Computed values

CaZnGe (P6$_{3}$/mmc), (11$\bar{2}$0) slab, film thickness 4.2 Å / r2SCAN+rVV10 / work function: 3.3 eV
CsHPtF$_{6}$ (C2), neutral interstitial F (F$_{\mathrm{i}}$), 36-atom cell, μ$_{i}$ = μ$_{i}$(pure element) / HSE06 (remark: doubtful: it includes the strain energy of another functional's geometry) / formation energy: 0.0 eV
AlSCl, nanosheet / r2SCAN / lattice constant a: 3.624 Å / height between the outermost atoms: 3.038 Å
Ag$_{3}$Te (I4/mmm), (100) slab, film thickness 4.3 Å / HSE06 / ionization energy: 4.3 eV
LaH$_{2}$Cl, neutral Cl monovacancy (V$_{\mathrm{Cl}}$) in a sheet, 72-atom supercell / r2SCAN+D3(BJ) (remark: doubtful) / ionization energy: 4.5 eV
Cd$_{2}$HgO$_{3}$ (R$\bar{3}$m), (10$\bar{1}$0) slab, film thickness 5.9 Å / HLE17 / calculated smallest direct gap: 0.480 eV
Y$_{5}$Cu$_{4}$Ga (P4/mmm), (110) slab, film thickness 4.9 Å / r2SCAN / mean distance to the nearest neighbour: 2.763 Å / distance between the film's outermost nuclei: 2.764 Å / shortest distance between two atoms: 2.717 Å
CuAlSeTe (Cc), (010) surface, 4.1 Å film / HISS / calculated band gap: 3.7 eV
InNbO4 (P2/c), Cr substituting for In, 1 in 4 / PBEsol / net spin moment of the cell: 3 μB / largest spin moment on one atom: 2.483 μB
HfTiSe4 (Imma), (110) surface, 12.9 Å film / r2SCAN / electron affinity: 5.4 eV
ScTa2Fe9 (C2/m), Pb substituting for Ta, 1 in 6 / PBEsol / lattice constant a: 8.238 Å / lattice constant b: 4.757 Å / lattice constant c: 8.203 Å / mean distance from the doped site to its 16 nearest neighbours: 2.871 Å / change in volume per atom: 1.843 %
PtSnSe (Pca2$_{1}$), (100) slab, film thickness 12.5 Å / PET-OMat-S (machine-learned potential) / surface energy: 0.8 J/m²